Simulation summary

Compound; Symmetry; System; Theory; Remark; Result; measured
Ga2Se3; R-3; -; DFT-r2SCAN; -; formation enthalpy -0.47 eV/atom; Ga2Se3 (phase not stated): formation enthalpy -406 kJ/mol (298 K, emf cell)
Cu2CdO4; I41/a; -; DFT-PBEsol; doubtful: the gap is so narrow that the bands may be inverted; average electron effective mass 1.30 m_0; -
B2SbAs; Cm; +1% uniaxial strain along [100]; HSE12s; -; computed energy band gap 1.17 eV; -
L12 Pt3Al; -; +2% biaxial strain in the (111) plane, other dimensions held; DFT (LDA); -; computed energy band gap 0.00 eV; -
Hf5S2Se6Te2; P3m1; -1.2% biaxial strain in the (0001) plane; LAK; -; N(E) within ~0.4 eV of EF 0.178 states/eV per atom; -
MgTaCo4Ga2; P4/mmm; +2.25% uniaxial strain along [110]; DFT-r2SCAN; -; cell volume per atom 12.6 Å3/atom; -
FeSeO; P21/c; at 5 GPa; PET-OMat-S (machine-learned potential); -; cell volume per atom 14.9 Å3/atom; -
Ti2TaV3C4; P-3m1; -; mBEEF; doubtful: it includes the strain energy of another functional's geometry; formation enthalpy -0.51 eV/atom; -